Calculations on interstitial O in a-InGaZnO4 at a reduced density of 4.75 g/cm³ (mean value over the sites) with HSE06 (relaxed in HSE06) (remark: a learned potential made the glass; not checked against measurements, and a related check on crystals missed) yield a transition level below conduction band (0/-1) of 0.78 eV, a transition level above valence band (0/-2) of 1.50 eV, a transition level above valence band (0/-1) of 1.90 eV, a transition level below conduction band (-1/-2) of 1.45 eV and a transition level above valence band (-1/-2) of 1.22 eV.